* BiAlNi6 (Pmm2, #25): PET-OMat-S (machine-learned potential) (remark: without LO-TO splitting) top optical phonon 297 cm-1